First-principles data

The oxygen vacancy in ordered Sr0.8Ca0.2O (#87) (site 2b at 0 0 0.5) was studied in r2SCAN with HSE06 band edges (remark: further charges may be stable), where its (2+/+) defect level above the top of the valence band equals 2.44 eV, its (2+/+) defect level below the bottom of the conduction band equals 2.45 eV, its (+/0) defect level above the top of the valence band equals 4.01 eV and its (+/0) defect level below the bottom of the conduction band equals 0.88 eV.
The (010) surface plane of RhSb2 (rhodium diantimonide) (#14) (terminated by Sb over Rh) was studied in r²SCAN, where its Sb surface-atom displacement along the outward normal, referenced to the slab center equals 0.00 angstrom.
A nitrogen atom occupying an oxygen lattice site in sphene (calcium titanosilicate) (#15) (site 8f at 0.1 0.21 0.62) was studied in r2SCAN with HSE06 band edges (remark: further charges may be stable), where its N_unpaired (q = +3) equals 0.00, its N_unpaired (q = +2) equals 1 and its N_unpaired (q = -1) equals 0.00.
Within r²SCAN, a random mixed crystal of (LaxBi1−x)2Sn2O7 (x = 0.35) (#227) (remark: The cell didn't keep the structure that is given, since the atoms of one kind of site moved 0.31 Å together, so its values are those of a distorted form) is found to have a formation energy from the elements of -2.05 eV per atom.